## OH-terminated α-cristobalite SiO2(101) bearing 4.9 single Si–OH groups per square nanometer, C atom (in C9H17HfN2O3; bonded to H and 2 C; C-C 1.34 to 1.49 Å) of the adsorbed product of the step O-Hf(C5H5)(NMe2)2* + O3 → O-Hf(NMe2)2(C5H5O3)* (earlier: HfCp(NMe2)3 binds at O-H and loses NMe2 as HNMe2), 0.61 nm⁻² coverage
r2SCAN on r2SCAN+rVV10 geometries results
remark: the product may have lower forms
initial-state Bader charge of C (no core hole): 0.02 e
q_Bader(C) with the core hole (hole charge included): -1.23 e
increase in the adsorbate's Bader electron population with the core hole (an overestimate of the charge transfer): 0.09

## (2×1) Si0.5Ge0.5(100) with one chlorine atom chemisorbed on each atom of the surface dimers, etch step (*Ge)2(*SiCl)GeCl + HCl(g) → (*Ge)2GeCl2 + *SiHCl (HCl breaking the Ge-Si dimer bond), initial d(Ge–Cl) = 2.16 Å, d(Ge–Ge) = 2.44 and 2.45 Å, d(Ge–Si) = 2.47 Å at the reacting Ge, 2.47 Å bond cleaved, 1.22 nm² supercell
HSE06-D3(BJ)//r2SCAN+rVV10 results
remark: r2SCAN+rVV10 missed its lab check on barriers; one random arrangement of the alloy
ΔE‡ relative to the adsorbed reactants: 1.81 eV
ΔETS vs. isolated reactants: 1.63 eV
backward activation energy Ea,b: 1.53 eV
overall activation energy (maximum energy increase from any state to any subsequent state): 1.81 eV

## isolated neutral Al–Cu diatomic system, lowest-lying state found, unrestricted orbitals
scalar-relativistic r2SCAN results
spin-squared expectation value ⟨S²⟩ at 0.2 Å: 0.00
spin-squared expectation value ⟨S²⟩ at 0.25 Å: 2.01
spin-squared expectation value ⟨S²⟩ at 0.3 Å: 2.01
spin-squared expectation value ⟨S²⟩ at 0.35 Å: 2.01
spin-squared expectation value ⟨S²⟩ at 0.4 Å: 2.01
spin-squared expectation value ⟨S²⟩ at 0.45 Å: 2.01

## SnS-type phase of monolayer SnS, at +4% biaxial strain, in a form with the cell's two metals shifted opposite ways, on the polar form's lattice
r2SCAN meta-GGA results
remark: not checked against measurements
E_tot w.r.t. the polar form: 111.04 meV per 4-atom cell

## vapor-phase conversion of BCl3 and SiH3 into BCl2 and SiH3Cl by an abstraction mechanism
ωB97X-D3(BJ) results
ΔS‡(298 K, 1 bar) relative to separated reactants on the doublet surface: -141.0 J/(mol K)
change in zero-point energy on going from the free reactants to the doublet transition state: 8.4 kJ mol⁻¹

## ZnF2(110), reaction Zn(acac)* + F* + Hacac(g) → Zn(acac)2* + HF(g) at a top Zn atom (originally bonded to 5 F), 1.65 nm² cell
r2SCAN+rVV10 results
remark: not checked against measurements; a state may be metastable; crowded by its periodic images
energy change on ligand uptake: 0.39 eV

## amorphous InGaZnO4 with 6.9 OH/nm², tetrakis(dimethylamido)hafnium adsorbed on a full inhibitor layer of aniline (bound by aniline + OH* → C6H6N* + H2O; 4.3 per nm²), 1.16 nm² periodic slab, gas held at 10 Pa
transition-state theory on r2SCAN+rVV10 results
remark: not checked against measurements; one patch of a glass that a learned potential made; the slab has a lower form; with estimated vibrations
log10(equilibrium coverage) of the molecularly adsorbed species at 250 °C, as a fraction of sites and with reactions neglected: -7.9

## amorphous InZnO_x (In/Zn = 1/3), 18 In atoms, melt-quench model no. 2, without defects
r2SCAN meta-GGA results
remark: such values missed their lab check, which had only other elements; a learned potential made the glass
¹¹⁵In C_Q magnitude averaged over all sites: 191 MHz
average magnitude of C_Q(¹¹⁵In) for the 10 In atoms bonded to 5 O: 213 MHz
average magnitude of C_Q(¹¹⁵In) for the 8 In atoms bonded to 6 O: 163 MHz

## half-Heusler MgNiBi (space group F-43m), (110) top surface, current along [1-10], single crystal with fully diffuse surfaces
r2SCAN + a Boltzmann size-effect model results
remark: not checked against measurements; its bulk resistivity comes from a calculation that missed its lab check
resistivity at 295 K for a film thickness of 5 nm: 18.5 μΩ·cm
resistivity at 295 K for a film thickness of 10 nm: 14.5 μΩ·cm
resistivity at 295 K for a film thickness of 20 nm: 12.2 μΩ·cm

## the gas-phase dissociative ionization e⁻ + N2H → N2⁺ + H + 2 e⁻, parent molecule: diazenyl radical
CCSD(T)//ωB97X-D3(BJ) results
remark: not checked against measurements; the neutral has a lower form
0 K thermochemical limit for the reaction: 15.15 eV

## AlV2C (space group P63/mmc), vacancy-mediated Co diffusion, substitutional on the Al site, paired with V_Al
r2SCAN meta-GGA results
remark: not checked against measurements; activation energies built on it missed their lab check
migration barrier within the (001) plane: 1.02 eV
highest saddle-point energy for solute jumps, relative to the most stable solute–vacancy pair: 1.02 eV

## InP (space group F-43m), Li interstitial at the In-core Lomer dislocation, Burgers vector 1/2⟨110⟩, line along ⟨110⟩, glide plane (001), core structure: 5/7 ring, one defect per 16.7 Å of line
r2SCAN meta-GGA results
remark: the crystal between the cell's cores is strongly sheared
nearest-neighbor distance of Li in bulk, q = +1: 2.54 Å
q_Löwdin(Li), bulk, defect charge +1: 0.75 e

## 0.25 ML O(hcp)/Ru(0001) in the (2×2) phase, reaction H2S → SH* + H* (dissociative adsorption), 1.01 nm² supercell
r2SCAN+rVV10 results
remark: not checked against measurements
adsorption energy before reaction (negative if bound): -1.41 eV
reaction energy with the separated reactants as the zero of energy, to the product: -1.18 eV
reaction energy at the most stable site found, from separated reactants to product: -1.95 eV

## isolated neutral Kr–In diatomic system, lowest electronic state obtained, classical binary collision, repulsive part of the potential only, energy in the centre-of-mass frame
scalar-relativistic LDA results
remark: not checked against measurements
cross section for momentum transfer at an energy of 100 eV: 5.03 Å²
cross section for momentum transfer at an energy of 300 eV: 3.13 Å²
cross section for momentum transfer at an energy of 1000 eV: 1.76 Å²
cross section for momentum transfer at an energy of 3000 eV: 0.916 Å²

## baddeleyite (ZrO2), O vacancy, charge +1, spin 1/2, on the O site with 3 Zr at a mean 2.09 Å, about C1 symmetry, nucleus: Zr with 6 O at 2.05 to 2.17 Å, 4.15 Å from the atom with the most spin
HSE06 hybrid DFT results
remark: hardly checked against measurements for such a metal; much of the isotropic part may be the PAW potential's error; the isotropic part is numerically unsure by about 3 MHz; the orbital term is left out, and may be large; the isotropic part lacks core polarization
⁹¹Zr principal hyperfine coupling constant of smallest magnitude: -41.8 MHz
⁹¹Zr hyperfine interaction tensor eigenvalue of second-largest magnitude: -46.8 MHz
largest-magnitude principal value of the ⁹¹Zr hyperfine tensor: -70.8 MHz

## three-coordinated Si defect (2 × N, 1 × O neighbors) near the interface of Si(001) with Si4O5N2, 1.9 Å into the amorphous Si4O5N2 from interface 1, total charge 0, reaction: Si• + H2 → Si-H + H
r2SCAN meta-GGA results
remark: one path at one site in one model; not checked against measurements
barrier for the forward reaction: 0.62 eV
energy of the transition state relative to the final state: 0.10 eV
energy change of the reaction (products minus reactants): 0.52 eV